Formula, Case, Method, Remark, "Minimum segregation energy over all sites, relative to the most stable bulk Cu site (negative if bound) [eV]"
Cl at the Σ17 (410)[001] symmetric tilt grain boundary in fcc Cu, number of solute atoms per unit GB area = 1.26 nm⁻², r2SCAN, this method missed its lab check, -1.29